| Compound | Symmetry | Case | Theory | Remark | Result |
|---|---|---|---|---|---|
| one excess Y atom in organosilicate low-k dielectric (SiCOH) with 1/4 of bridges as CH2 | - | q = +2 e, Fermi level in mid-gap, arithmetic mean over the global-minimum sites of the cells | r²SCAN | not checked against measurements; the glass is a bond-switching model | solution energy referenced to bulk Y 1.19 eV; dissolution energy with respect to a free Y atom -2.93 eV |
| NbB2 | P6/mmm, #191 | interstitial Pd | optB86b-vdW on r²SCAN geometries | not checked against measurements; it pushes an atom of B off its site | solution energy of Pd relative to bulk Pd 6.72 eV |
| Ta3N5 glass | - | one He atom, lowest-energy site in one cell, centered 2.6 Å from the nearest atom of the pristine glass, shortest contact He–N 2.61 Å | PBE0-D3(BJ) on r²SCAN+rVV10 geometries | not checked against measurements; a learned potential made the glass | E(host + dissolved gas) − E(host) − E(free gas) 0.11 eV |
| VN | P-6m2, #187 | In-on-vanadium substitution, rich limits from the elemental reference phases or the onset of spontaneous vacancy formation, neglecting secondary compound phases | optB86b-vdW on r²SCAN geometries | not checked against measurements; a structure wasn't relaxed in its final electronic state | solution energy of In under V-rich conditions, relative to bulk In 6.81 eV; solution energy of In under N-rich conditions, relative to bulk In 4.08 eV |
| GeO2 glass | - | one HF molecule, lowest-energy site in one cell, centered 2.54 Å from the nearest atom of the pristine glass, shortest contact H–O 1.59 Å | r²SCAN+rVV10 | not checked against measurements; a learned potential made the glass | E(host + dissolved gas) − E(host) − E(free gas) -0.64 eV; zero-point energy (ZPE) contribution to the energy of solution 0.08 eV |
| Mo3Si | Pm-3n, #223 | N bound to the Mo vacancy, N neighbouring 1 Si and 3 Mo, vacancy creation included, N from NH3 precursor giving off H2, Mo removed to its elemental phase | PBEsol on rescaled r²SCAN geometries | not checked against measurements | E_sol (no ZPE) 3.92 eV; solution energy including r2SCAN zero-point energy 3.49 eV |
| TaC | Fm-3m, #225 | Sc-on-Ta substitution, rich limits from the elemental reference phases or the onset of spontaneous vacancy formation, neglecting secondary compound phases | optB86b-vdW on r²SCAN geometries | not checked against measurements | solution energy of Sc under Ta-rich conditions, relative to bulk Sc -1.93 eV; solution energy of Sc under C-rich conditions, relative to bulk Sc -2.52 eV |
| amorphous Sc2O3 | - | one triplet O2 molecule, at one cell's lowest site, centred 2.02 Å from the nearest atom of the undisturbed glass, closest contact O to O 2.40 Å | PBE0-D3(BJ) on r²SCAN+rVV10 geometries | not checked against measurements; a learned potential made the glass; bonds of the glass change; the search can miss sites where the gas takes an electron or reacts | E(host + dissolved gas) − E(host) − E(free gas) 1.12 eV |
| an extra Sn atom in amorphous WSi2 | - | relaxed from the largest voids, mean over sites | PBEsol on r²SCAN geometries | not checked against measurements; a learned potential made the glass | solution energy referenced to bulk Sn 1.01 eV |
| interstitially incorporated Ir in amorphous Nb2O5 | - | q = -1 e, Fermi level in mid-gap, arithmetic mean over the global-minimum sites of the cells | r²SCAN | not checked against measurements; a learned potential made the glass; the glass settled further in some cells | solution energy referenced to bulk Ir 3.74 eV; dissolution energy with respect to a free Ir atom -3.36 eV |
| MoSi2 | I4/mmm, #139 | interstitial Ga | optB86b-vdW on r²SCAN geometries | not checked against measurements; may not be converged with the cell's size; it pushes an atom of Si off its site | solution energy of Ga relative to bulk Ga 5.26 eV |
| Ta2C | P-3m1, #164 | Nb-on-Ta substitution, rich limits from the elemental reference phases or the onset of spontaneous vacancy formation, neglecting secondary compound phases | PBEsol on r²SCAN geometries | not checked against measurements | solution energy of Nb under Ta-rich conditions, relative to bulk Nb 0.17 eV; solution energy of Nb under C-rich conditions, relative to bulk Nb -0.83 eV |
| NbC | Fm-3m | Zn on Nb's site | PBEsol on r²SCAN geometries | not checked against measurements; the ideal crystal is unstable in this method | solution energy of Zn relative to bulk Zn and bulk Nb 4.13 eV |
| interstitially incorporated Be in amorphous Mo2C | - | relaxation started from the biggest holes in the network, averaged over sites | PBEsol on r²SCAN geometries | not checked against measurements; a learned potential made the glass | solution energy referenced to bulk Be -0.29 eV |
| IrSi | Pnma, #62 | Ta-on-Ir substitution, rich limits from the elemental reference phases or the onset of spontaneous vacancy formation, neglecting secondary compound phases | PBEsol on r²SCAN geometries | not checked against measurements | solution energy of Ta under Ir-rich conditions, relative to bulk Ta 0.83 eV; solution energy of Ta under Si-rich conditions, relative to bulk Ta -0.62 eV |
| V2N | P-31m | K on V's site, rich limits set by the pure elements or spontaneous vacancies, ignoring other compounds | r²SCAN | not checked against measurements | solution energy of K under V-rich conditions, relative to bulk K 7.18 eV; solution energy of K under N-rich conditions, relative to bulk K 5.53 eV |